r²SCAN+U run on triclinic Cu16CoIn7O32 (copper cobalt indium oxide) in P1 finished: mean atomic volume = 10.2 Å³ per atom
HSE06 hybrid DFT run on orthorhombic Ag2GeTe2S in Cmc21 finished: calculated E_gap = 0.64 eV
r²SCAN+rVV10, against HSE06's band edges run on NiAs-type magnesium telluride, substitutional Fe impurity at the Mg site finished: position of the defect's donor level below E_CBM = 1.15 eV, ionization energy of the deepest defect level, measured from the nearer band edge = 0.36 eV
GGA-PBEsol run on hexagonal Nb4AlC3 (niobium aluminum carbide) in P63/mmc finished: E_f = -0.64 eV/atom
r²SCAN+rVV10 run on orthorhombic TiNbB2 (titanium niobium boride) in Amm2, (001) face finished: surface energy γ = 3.01 J m-2
r2SCAN meta-GGA run on cubic strontium polonide in Fm-3m finished: lowest energy change on exchanging the positions of two dissimilar atoms = 9.69 eV
r2SCAN meta-GGA run on (211)-oriented cubic perovskite lead hafnate surface (remark: perhaps lowered by a distortion) finished: surface energy γ = 1.03 J m-2
r2SCAN meta-GGA run on trigonal barium calcium niobate in P-3m1 finished: E_f = -3.25 eV/atom
r2SCAN meta-GGA run on orthorhombic SnVO4 (tin vanadium oxide) in Cmmm, (010) face finished: surface energy γ = 0.90 J m-2
r²SCAN+rVV10 run on hexagonal Co2Ta9S6 (cobalt tantalum sulfide) in P-62m finished: maximum atomic magnetic moment μ_max = 0.95 μB, net magnetization = 0.00 T, absolute DOS spin polarization at E_F = 0.00 %, E(lowest non-FM order) − E(FM) = -65 meV per magnetic atom
r2SCAN meta-GGA run on ScMn6GaGe5 in P-6m2 finished: lowest energy change on exchanging the positions of two dissimilar atoms = 0.05 eV
the study of a defect (r²SCAN, against HSE06's band edges) run on monoclinic lanthanum tantalate, Zn interstitial finished: defect formation energy E_f (E_F at midgap, most favorable chemical potentials) = 0.38 eV, ΔE_f of the interstitial (E_F at mid-gap, μ of the pure element) = 0.38 eV
HSE06 hybrid DFT run on delafossite LuAgO2 finished: calculated E_gap = 3.50 eV
r2SCAN meta-GGA run on triclinic Sr3Ru2O9 (strontium ruthenium oxide) in P-1 finished: crystal density = 5.04 g/cc, formation energy with respect to competing phases = 15 meV/atom, cohesive energy of the solid = 5.12 eV/atom
DFT (HSE06) run on Cs2MnF4 in I4/mmm, start: HSE06 finished: HSE06 band gap before the G0W0 quasiparticle correction = 5.16 eV
r2SCAN meta-GGA run on (114)-oriented tetragonal Sc-Rh-In compound ScRh4In3 surface in I4/mmm finished: workfunction = 4.45 eV